First-principles data

With rev-vdW-DF2, we obtain for HfW5N6 (P-31m) a DOS within ~0.4 eV of E_F of 0.431 states/eV per atom.
With vdW-DF-cx, we obtain for IrCo6 (Cmcm) a DOS within ~0.4 eV of E_F of 1.383 states/eV per atom, a spin polarization near the Fermi level of -35.13 % and a maximum local spin moment of 1.664 μB.
With PBEsol, we obtain for NbMo3O8 (Cmmm) a DOS within ~0.4 eV of E_F of 0.340 states/eV per atom.
Calculations on WVNbS8 (Cm, no. 8) (at p = 1 GPa) with r2SCAN+D3(BJ) yield a DOS within ~0.4 eV of E_F of 0.249 states/eV per atom.
With AM05, we obtain for ordered Hf0.5Zr0.5N (P-3m1, no. 164) a DOS within ~0.4 eV of E_F of 0.319 states/eV per atom.
Calculations on MoGeSi (P2_1/m, no. 11) (+2% [100] uniaxial strain) with PBEsol yield a DOS within ~0.4 eV of E_F of 0.147 states/eV per atom.
Calculations on InTaScC (P-3m1, no. 164) (P3m1 configuration, 0% heteroatomic pairs) with LAK yield a DOS within ~0.4 eV of E_F of 0.353 states/eV per atom.
Calculations on ZrHf5N6 (P2/m, no. 10) with PBEsol yield a DOS within ~0.4 eV of E_F of 0.295 states/eV per atom.
Calculations on Ru6LaLuSi4 (P6/mmm, no. 191) (biaxial ε_∥ = -2%, (0001) plane) with PBEsol yield a DOS within ~0.4 eV of E_F of 0.835 states/eV per atom and a mean biaxial stress (tension positive) of -6.738 GPa.
Calculations on Pb2Si4CGe5 (P3m1, no. 156) (at p = 6 GPa) with r²SCAN yield a DOS within ~0.4 eV of E_F of 0.333 states/eV per atom.
Calculations on NbHf3O8 (Pm-3m, no. 221) (at p = 4.5 GPa) with WC (remark: doubtful: the average over energy may be far from the value at the Fermi level itself, and can even change the other way) yield a DOS within ~0.4 eV of E_F of 0.324 states/eV per atom.
With PBEsol, we obtain for YBa2Cu3O7 (Pmmm) (-3% biaxial strain in the (010) plane) a DOS within ~0.4 eV of E_F of 0.335 states/eV per atom, a strain-induced change in total energy of 15.94 meV/atom and a mean biaxial stress (tension positive) of -6.934 GPa.
With r²SCAN, we obtain for Cd3Zn3S5Se (Pmm2) (remark: doubtful) a DOS within ~0.4 eV of E_F of 0.050 states/eV per atom.
With optB88-vdW, we obtain for Hf3Ti2MoN6 (Pm) (-2.4% biaxial strain in the (010) plane, other dimensions held) a DOS within ~0.4 eV of E_F of 0.373 states/eV per atom.
Calculations on ordered IrNiGe0.75Si1.25 (Pm, no. 6) with r²SCAN yield a DOS within ~0.4 eV of E_F of 0.307 states/eV per atom.
Calculations on SnZnSe2 (P4mm, no. 99) with LDA yield a DOS within ~0.4 eV of E_F of 0.284 states/eV per atom.